First-principles data

Compound  Space group  Method  Remark  Energy of mixing from AuCu3 and AuAg3 in the Pm-3m structure [meV/atom]
intermetallic AuCuAg2  P4/mmm  EAM (force field)  doubtful: the cell and its end members may not have kept one structure  20.81